* Y3GeTe2 (space group #71): r2SCAN lattice constant a 4.276 Å, lattice constant b 6.057 Å, lattice constant c 13.09 Å
* YAu8Al2 (space group #12): HSE06 density of states within about 0.4 eV of the Fermi level 0.228 states/eV per atom
* ε-FeSi, nickel incorporated on the silicon sublattice, substitution level 1/16: optPBE-vdW calculated gap between filled and empty levels 0.000 eV
* Nb5Cr (space group #65), zirconium incorporated on the niobium sublattice (site 2 of 3), 5% Zr doping: r2SCAN+rVV10 density of states within about 0.4 eV of the Fermi level 1.208 states/eV per atom